PBE0-D3(BJ)//ωB97X-D3(BJ) predicts that gaseous BH(NMe3) (name: hydrido(trimethylamine)boron) (remark: a ground state's spin is unsure) has an electronic energy of the triplet state with respect to the singlet state of 0.00 eV.

B2GP-PLYP-D3(BJ)//ωB97X-D3(BJ) predicts that gaseous Hf(MeCp)⁺ (singlet, cation of: (methylcyclopentadienyl)hafnium) (remark: a ground state's spin is unsure) has an electronic energy of the triplet state with respect to the singlet state of 0.04 eV.